crystal, system, method, smallest interatomic distance between non-bonded adsorbate H and surface Ni atoms [Å]
SiMe4 adsorbed on bare NiAl(110), "coverage 1.08 per nm², intact", r²SCAN+rVV10, 2.79